Computed values

Sr2CaIr in Pnma, Fe substituting for Ir, 1 in 8 by PBEsol (remark: doubtful: the cell isn't fully relaxed) → substitution energy 2.4 eV
Co in Fm-3m, In substituting for Co, 1 in 27 by PBEsol → substitution energy 0.7 eV
LaTaN<sub>2</sub>O in Pmc2<sub>1</sub>, orthorhombic, Zr substituting for La (8-fold site), substituted fraction x = 1/8 by PBEsol → substitution energy 1.2 eV
CaMgAgGa in F-43m, Li substituting for Ag, 1 in 8 by r2SCAN → substitution energy 0.0 eV
NbAgGa<sub>2</sub> in P4/mmm, tetragonal, Ge substituting for Ga, substituted fraction x = 1/16 by HSE06 → substitution energy 0.5 eV
bismuth indate in R3c, rhombohedral, Ti substituting for Bi, substituted fraction x = 1/8 by SOGGA (remark: doubtful: it includes the strain energy of another functional's geometry) → substitution energy -2.7 eV
Ta<sub>2</sub>Ru<sub>5</sub>As in Pbam, orthorhombic, Nb substituting for Ta, substituted fraction x = 1/8 by LDA (remark: doubtful: it includes the strain energy of another functional's geometry) → substitution energy 0.3 eV
Sc<sub>2</sub>In<sub>3</sub>Ga<sub>3</sub>N<sub>8</sub> in P3m1, trigonal, Si substituting for Ga (site 1 of 3), substituted fraction x = 1/12 by PBEsol (remark: doubtful) → substitution energy -0.6 eV